GGA-PBEsol predicts that Ti randomly substituted for Zr in ZrN in Fm-3m, cubic (defect-to-lattice-site ratio 2.9:100, corresponding to 6% of the zirconium positions) has a d_min(Ti–Ti) of 3.12 Å, a smallest separation between any titanium atom and its nearest zirconium neighbour of 3.14 Å, a smallest separation between any titanium atom and its nearest nitrogen neighbour of 2.17 Å, a d_min(Zr–Zr) of 3.15 Å, a smallest separation between any zirconium atom and its nearest nitrogen neighbour of 2.23 Å and a d_min(N–N) of 3.04 Å.
GGA-PBEsol gives Ta60Ti15N25 (amorphous) (liquid-quenched) (remark: a learned potential made the glass) a minimum Ti–Ti nearest-neighbour separation of 2.66 Å, a minimum Ti–N pair distance r_min of 1.88 Å, a minimum Ti–Ta pair distance r_min of 2.53 Å, a minimum N–N nearest-neighbour separation of 2.60 Å, a minimum N–Ta pair distance r_min of 1.98 Å and a minimum Ta–Ta nearest-neighbour separation of 2.53 Å.